Calculated properties

single-layer GeSe with the SnS-type structure, at -2% biaxial strain, in a form that is relaxed from a start with the two planes slid opposite ways, and the metals close together between the chalcogens, on the polar form's lattice by LDA (remark: not checked against measurements) -> energy relative to the polar phase 112.89 meV per 4-atom cell
SnS-type Janus monolayer Pb2SeTe having Pb–Se atoms on the top face and Pb–Te atoms on the bottom face, with the off-centring along the diagonal, lattice relaxed independently by r2SCAN+rVV10 (remark: not checked against measurements) -> energy relative to the polar phase 2.12 meV per 4-atom cell
PbSnSeTe in SnS-type monolayer form, Sn and Te up, Pb and Se down, with the off-centring along the diagonal, lattice relaxed independently by r2SCAN (remark: not checked against measurements) -> energy relative to the polar phase 2.53 meV per 4-atom cell
single-layer SnS-type SnSiTe2 with upper Si/Te and lower Sn/Te atoms, in a form that is relaxed from a start with the two planes slid opposite ways, and the metals close together between the chalcogens, on the polar form's lattice by LDA (remark: not checked against measurements) -> energy relative to the polar phase -153.24 meV per 4-atom cell